Calculated properties

r2SCAN, from the Fermi surface run on NiAs-type palladium monotelluride finished: direction-averaged plasma frequency = 5.54 eV
r2SCAN meta-GGA run on NdNiSi2 (Cmcm), (001) surface, no spin finished: surface formation energy = 1.43 J m-2
r2SCAN+rVV10 run on Cu2 Ge2 Y1 (112) surface (#139) finished: surface formation energy = 1.51 J m-2
r2SCAN meta-GGA run on Bi1 Zr5 (#155) finished: incompressibility = 98 GPa